{"formula": "wolframite-type gallium niobate(001)", "case": "12.4 Å thick layer", "xc": "r²SCAN+D3(BJ)-ATM", "surface energy σ [J m⁻²]": 1.59}
{"formula": "FeRuScTa(110)", "sg": "F-43m", "case": "6.6 Å thick layer", "xc": "LDA", "remark": "doubtful: it includes the strain energy of another functional's geometry", "surface energy σ [J m⁻²]": 2.67}
{"formula": "Y3Ag2Al", "sg": "P4/mmm", "case": "(110) surface, 7.5 Å film", "xc": "PBEsol", "surface energy σ [J m⁻²]": 1.20}
{"formula": "Li₂ZrO₃ (lithium zirconate)", "sg": "Cmmm", "case": "(100) surface, 10.5 Å thick layer", "xc": "MACE-MPA-0 (machine-learned potential)", "surface energy σ [J m⁻²]": 0.89}
{"formula": "Ni₄P₂Ti(001)", "sg": "P4₂/mnm", "case": "3.5 Å thick layer", "xc": "PBEsol", "surface energy σ [J m⁻²]": 2.15}
{"formula": "AlNbRh₂(110)", "sg": "P4/mmm", "case": "4.1 Å thick layer", "xc": "PBEsol", "surface energy σ [J m⁻²]": 2.54}
{"formula": "ε1-Cu3Ge", "sg": "Pmmn", "case": "(100) surface, 10.4 Å film", "xc": "r²SCAN+D3(BJ)", "remark": "doubtful: it includes the strain energy of another functional's geometry", "surface energy σ [J m⁻²]": 1.54}
{"formula": "AgHf(001)", "sg": "P4/nmm", "case": "19.6 Å thick layer", "xc": "PBEsol", "surface energy σ [J m⁻²]": 2.86}
{"formula": "Al₃CoTi₄(010)", "sg": "Cm", "case": "6.0 Å thick layer", "xc": "HSE06", "remark": "doubtful: it includes the strain energy of another functional's geometry", "surface energy σ [J m⁻²]": 1.91}
{"formula": "ordered Hg₀.₄Zn₀.₆S₀.₈Se₀.₂(100)", "sg": "I-4m2", "case": "5.9 Å thick layer", "xc": "PET-OMat-S (machine-learned potential)", "surface energy σ [J m⁻²]": 0.31}
{"formula": "Ca₂Ni₃O₈(110)", "sg": "C2/m", "case": "15.0 Å thick layer", "xc": "HSEsol", "remark": "doubtful: it includes the strain energy of another functional's geometry", "surface energy σ [J m⁻²]": 1.27}
{"formula": "H₅NiSr₂(100)", "sg": "I4mm", "case": "7.8 Å thick layer", "xc": "r²SCAN+rVV10", "surface energy σ [J m⁻²]": 0.88}
{"formula": "Zr4ZnSb", "sg": "P4/mcc", "case": "(101) surface, 6.5 Å film", "xc": "PET-MAD-S 1.6 (machine-learned potential)", "surface energy σ [J m⁻²]": 1.56}
{"formula": "CdSeO₄ (cadmium selenate)", "sg": "Pmn2₁", "case": "(100) surface, 13.1 Å thick layer", "xc": "LDA", "remark": "doubtful: it includes the strain energy of another functional's geometry", "surface energy σ [J m⁻²]": 0.51}
{"formula": "HfSiC2", "sg": "Pmc21", "case": "(010) surface, 6.2 Å film", "xc": "PET-OMat-S (machine-learned potential)", "surface energy σ [J m⁻²]": 1.83}
{"formula": "Ca₂Si₂SrZn₂(11-20)", "sg": "R-3m", "case": "10.4 Å thick layer", "xc": "HSE12s", "remark": "doubtful: it includes the strain energy of another functional's geometry", "surface energy σ [J m⁻²]": 0.93}